DFT results

HISS run on Na₂PtSe₂ (Cmc2₁, orthorhombic), lithium incorporated on the sodium sublattice (8-fold site), sublattice concentration 1/12 finished: calculated largest gap near EF = 2.272 eV, calculated energy of the lowest unoccupied state relative to the highest occupied state = 2.272 eV
r2SCAN+rVV10 run on Nb₂W₂O₁₁ (R3̄m, rhombohedral) finished: ΔHf = -2.54 eV/atom